Simulation summary

When polar orthorhombic (Pca21) ZrO2 with Al on 6.25% of the cation sites and compensating vacancies on 1.56% of the O sites, with the dopants filling adjacent cation planes in turn, normal to the polar phase's b axis (stress-free, Zr30Al2O63 cell) is calculated with r²SCAN+rVV10, the effective coordination number (ECN) of Al is 5.2, the mean bond length at Al sites is 1.909 Å, the effective coordination number (ECN) of Zr is 6.5, the mean bond length at Zr sites is 2.135 Å, the effective coordination number (ECN) of O is 3.2 and the mean bond length at O sites is 2.118 Å.
When gaseous GeH2(PH3) (name: dihydrido(phosphine)germanium) is calculated with ωB97M-V//ωB97X-D3(BJ), the germanium 4p content of the orbital vacated by vertical electron removal is 56 %, the germanium 4s content of the orbital vacated by vertical electron removal is 22 %, the hydrogen 1s content of the orbital vacated by vertical electron removal is 17 % and the rms radius of the orbital vacated by ionization without geometry relaxation is 1.7 Å.
When a vacancy of S in zinc-blende ZnS in F-43m (in its lowest form at each charge) is calculated with HSE06 (remark: not checked against measurements), the change in defect formation energy at -1.5% volumetric strain under hydrostatic deformation, charge state -1, Fermi level at the VBM is -172 meV, the change in defect formation energy at +1.5% volumetric strain under hydrostatic deformation, charge state -1, Fermi level at the VBM is 152 meV, the ΔE_f at -2% biaxial strain in the (001) plane, lowest-energy defect orientation, q = -1, E_F = E_VBM is -409 meV, the ΔE_f at +2% biaxial strain in the (001) plane, lowest-energy defect orientation, q = -1, E_F = E_VBM is -1 meV, the formation energy at -1% strain under [110] uniaxial stress relative to the unstrained crystal, charge state -1, energetically most favourable orientation, Fermi level at the valence band maximum is -127 meV and the formation energy at +1% strain under [110] uniaxial stress relative to the unstrained crystal, charge state -1, energetically most favourable orientation, Fermi level at the valence band maximum is -5 meV.
We ran rev-vdW-DF2 on molybdenum incorporated substitutionally at one lattice site 1.9 Å into ferromagnetic cobalt from its (0001) surface and found that its vertical position of Mo above the clean surface's outermost atoms is -1.92 Å, its Mo displacement from the ideal lattice site is 0.02 Å, its shortest d(Mo–Co) is 2.47 Å, its net Bader charge of Mo is 0.64 e, its change in the slab's magnetic moment is -5.6 μB and its maximal displacement magnitude among host atoms is 0.08 Å.